LiTlS [#156] was studied in AFQMC, where its E_coh equals 3.180 eV atom⁻¹. Li2MgCdAs2 [#115] was studied in AFQMC, where its E_coh equals 2.701 eV atom⁻¹. Experiment gives BaO (Fm-3m) a cohesive energy of 983 kJ/mol, or 5.09 eV per atom (298 K, standard enthalpy of atomisation). Within AFQMC, rock-salt barium monoxide is found to have an E_coh of 5.107 eV atom⁻¹. Within AFQMC, BTe [#166] is found to have an E_coh of 4.096 eV atom⁻¹. NaAgCl2 [#115] was studied in AFQMC, where its E_coh equals 2.966 eV atom⁻¹. Within AFQMC, Sr3As2 [P-3m1] is found to have an E_coh of 3.403 eV atom⁻¹. Within AFQMC, LiHTe [Ama2] is found to have an E_coh of 2.637 eV atom⁻¹. lithium hexafluorophosphate (LiPF6) [#225] was studied in AFQMC, where its E_coh equals 4.208 eV atom⁻¹. Within AFQMC, BTeF [Amm2] is found to have an E_coh of 4.071 eV atom⁻¹. Within AFQMC, CsB3S5 [#1] is found to have an E_coh of 4.544 eV atom⁻¹. TeAsCl [#186] was studied in AFQMC, where its E_coh equals 2.602 eV atom⁻¹. Be2Si2P3Sb [#5] was studied in AFQMC, where its E_coh equals 4.032 eV atom⁻¹. Within AFQMC, AgGa2AsS2 [#119] is found to have an E_coh of 3.495 eV atom⁻¹. Within AFQMC, SrMgO4 [#5] is found to have an E_coh of 4.222 eV atom⁻¹. Within AFQMC, Al2SiS [#122] is found to have an E_coh of 4.193 eV atom⁻¹. Within AFQMC, ordered SrS0.5Te0.5 [#166] is found to have an E_coh of 4.388 eV atom⁻¹. Within AFQMC, CsRbLiGaH6 [#156] is found to have an E_coh of 2.246 eV atom⁻¹. LiCa2NSe [P4/mmm] was studied in AFQMC, where its E_coh equals 3.901 eV atom⁻¹. Within AFQMC, MgInCl3 [#221] is found to have an E_coh of 3.381 eV atom⁻¹. Measurements on AlAs (F-43m) find a cohesive energy of 3.78 eV per atom (bulk 3D crystal). zinc-blende aluminium arsenide was studied in AFQMC, where its E_coh equals 3.887 eV atom⁻¹. Within AFQMC, boron monosulfide (BS) [#164] is found to have an E_coh of 5.019 eV atom⁻¹. SrZn2O3 [#71] was studied in AFQMC, where its E_coh equals 4.227 eV atom⁻¹. RbBrCl2 [#166] was studied in AFQMC, where its E_coh equals 2.419 eV atom⁻¹. aluminium monoxycarbide (Al2CO) [#122] was studied in AFQMC, where its E_coh equals 5.792 eV atom⁻¹. B3N2P [C222] was studied in AFQMC, where its E_coh equals 5.769 eV atom⁻¹. RbLi2H3 [#71] was studied in AFQMC, where its E_coh equals 2.239 eV atom⁻¹. Within AFQMC, BaHN [#107] is found to have an E_coh of 3.741 eV atom⁻¹. Measurements on SnS2 (P-3m1) find a cohesive energy of 3.49 eV per atom (heats of formation). tin(IV) sulfide (SnS2) [#72] was studied in AFQMC, where its E_coh equals 3.531 eV atom⁻¹. Within AFQMC, KNaO [#129] is found to have an E_coh of 2.846 eV atom⁻¹. SrHOBr [P63mc] was studied in AFQMC, where its E_coh equals 4.254 eV atom⁻¹. Within AFQMC, CsNa2F3 [Immm] is found to have an E_coh of 3.822 eV atom⁻¹. Within AFQMC, silver metaborate (AgBO2) [#15] is found to have an E_coh of 5.220 eV atom⁻¹.